Computed values

The neutral V(Sr) defect in SrRu₂IrGa₄ [R3̄m, rhombohedral] (32-atom cell, from the pure elements) was studied in GGA-PBEsol, where its ΔE_f equals 3.4 eV.